DFT results

Within DD-RSH-CAM, BSe in R-3m (at 1.5 GPa) is found to have a theoretical smallest direct gap of 4.135 eV.

Within DFT (PBEsol), Lu1 Pt1 Si1 in No. 62 is found to have a density of states within about 0.4 eV of the Fermi level of 0.382 states/eV per atom, a shear modulus (Hill average) of 71.15 GPa, a Young's modulus (Hill average) of 185.1 GPa, a Poisson's ratio (Hill average) of 0.301, a longitudinal speed of sound in a polycrystal of 4.442 km/s and a transverse speed of sound in a polycrystal of 2.371 km/s.

Au4 In1 La1 Zn1 in No. 119 was studied in HSE06 hybrid DFT, where its theoretical band gap equals 0.0 eV.

P1 S1 Se2 Zn1 in No. 2 was studied in rVV10, where its electron effective mass equals 0.18 m_e.

Within DFT (PBEsol), As1 Au1 Pb1 in No. 160 (remark: without LO-TO splitting) is found to have a highest zone-center phonon of 257 cm-1.

Ge2 Ti2 V1 Zr1 in No. 115 (-0.5% isotropic strain within the (001) plane) was studied in DFT (PBEsol), where its volume equals 16 Å³/atom.

Rb2PdF2Br2 in Pmm2 (on the lattice of Rb2PdF2Cl2) was studied in DFT (PBEsol) (remark: doubtful), where its mean electronic relative permittivity equals 3.150 and its long-wavelength refractive index (mean over directions) equals 1.775.

Within DFT (PBEsol), fluorite-type strontium chloride in No. 225 (-1.5% isotropic strain within the (001) plane) is found to have a density of 3.254 g/cm³, a mean distance to the nearest neighbour of 2.973 Å, a shortest distance from Cl to its first shell of neighbours of 2.973 Å, a longest distance from Cl to its first shell of neighbours of 2.973 Å and a strain normal to the (001) plane of 0.905 %. In the lab, unstrained SrCl2 (fluorite, Fm-3m) shows a density of 3.052 g/cm³ (300 K, X-ray).

Within DFT (PBEsol), Al1 Cu1 Ni1 in No. 38 is found to have an elastic Debye temperature of 437.3 K.

Within r2SCAN meta-GGA, HfZrCu4 in F-43m is found to have a density of states within about 0.2 eV of the Fermi level of 1.048 states/eV per atom.

InScGe2O7 in C2 was studied in SevenNet-0+D3(BJ) (machine-learned potential), where its formation energy equals -2.2 eV/atom.

Within DFT (PBEsol), Mo1 Si2 Ta2 Zr1 in No. 42 is found to have a resistivity at 300 K of 46 μΩ cm.

Within HSE06 hybrid DFT, dinickel germanide (Ni2Ge) in No. 194 (-1% isotropic strain within the (11-20) plane) is found to have a volume of 11 Å³/atom.

Within DFT (PBEsol), sodium azide (NaN3) in No. 140 is found to have a volume of 12 Å³/atom.

Within DFT (PBEsol), Pt3 Y2 Zn1 in No. 166 (with the lattice vectors of Y2ZnNi3) is found to have a lowest optical phonon at the zone centre (negative if imaginary) of 52.25 cm⁻¹.

Within r2SCAN meta-GGA, Fr1 Nb1 S4 Tl2 in No. 121 (under uniaxial strain of +1.6% in the [110] direction, other dimensions fixed) is found to have a lowest optical phonon at the zone centre (negative if imaginary) of 22.38 cm⁻¹, a mean electronic relative permittivity of 4.967 and a long-wavelength refractive index (mean over directions) of 2.229.

Within TM, HfNbC2 in R3m is found to have a formation energy of -0.6 eV/atom.

Within MS-B86bl, Co1 Ta2 in No. 140 is found to have a theoretical band gap of 0.0 eV. Measurements on it find a band gap of 0 eV (C16, a metal, no gap).

B1 Ru3 Zr1 in No. 221 was studied in r2SCAN meta-GGA, where its formation energy equals -0.5 eV/atom.

Within r2SCAN meta-GGA, Al1 As2 Ga3 Sb2 in No. 25 ((100)-plane biaxial strain: +1.6%, cell clamped out of plane) is found to have an energy relative to the unstrained cell of 6.081 meV/atom and a mean in-plane stress, positive in tension of 2.276 GPa.

Within rVV10, Hg4TeSe3 in Pm is found to have a shear modulus (Hill average) of 7.38 GPa, a Young's modulus (Hill average) of 20.07 GPa, a highest zone-centre vibration of the computed cell of 171.1 cm⁻¹, an energy of mixing from HgSe and HgTe in the Pnma structure of 5.393 meV/atom and a Poisson's ratio (Hill average) of 0.359.

ZrHfSe2Te2 in P2/m was studied in HSE06+D3(BJ), where its volume equals 26 Å³/atom.

Ge2 Hf1 Nb1 Sc2 in No. 115 was studied in DFT (PBEsol), where its density of states within about 0.2 eV of the Fermi level equals 0.827 states/eV per atom.

Within r2SCAN meta-GGA, GaB4As3PSb in P1 (-2.4% uniaxial strain along [100]) is found to have a static dielectric constant of 11.